{"formula": "Rh(100) surface step EtC₅H₄(a) + O(a) → cyclo[C(CHCH3)CHCHCHCH](a) + OH(a)", "xc": "harmonic transition-state theory on rev-vdW-DF2", "remark": "this method missed its lab check on barriers; a lower path, on which other bonds change too, may exist", "lg(kf/s⁻¹) at 200 °C, site-normalised, unit coverages": 4.2, "lg(kf/s⁻¹) at 300 °C, site-normalised, unit coverages": 5.6, "lg(kf/s⁻¹) at 400 °C, site-normalised, unit coverages": 6.5, "300 °C reverse rate constant per site at unit coverages, log10(k/s⁻¹)": 2.2}
{"formula": "reaction Ir(Cp)* → Ir* + (Cp)* on Ir(100)", "xc": "harmonic transition-state theory on RPBE//rev-vdW-DF2", "remark": "DFT didn't follow the whole path", "log10(kf/s⁻¹) at 200 °C": -10.4, "log10(kf/s⁻¹) at 300 °C": -6.6, "log10(kf/s⁻¹) at 400 °C": -4.0, "300 °C reverse rate constant per site at unit coverages, log10(k/s⁻¹)": -2.3}
{"formula": "loss of one H atom from adsorbed H2O to the Mo(321) surface, leaving OH* and H*, at a chlorine precoverage of 7.2 atoms per nm²", "case": "1.11 nm² surface supercell", "xc": "harmonic transition-state theory on rev-vdW-DF2", "remark": "this method missed its lab check on clean surfaces' barriers", "log10(kf/s⁻¹) at 200 °C": 11.4, "log10(kf/s⁻¹) at 300 °C": 11.6, "log10(kf/s⁻¹) at 400 °C": 11.8, "300 °C reverse rate constant per site at unit coverages, log10(k/s⁻¹)": -0.1}